Simulation summary

Formula  Symmetry  Case  Functional  Energy of formation [eV]
tetragonal LiAgAl₂Se₄  I4̄, #82  neutral Ag-on-Al antisite (AgAl) (site 1 of 2), supercell size: 32 atoms, reference: pure elements  r²SCAN  4.0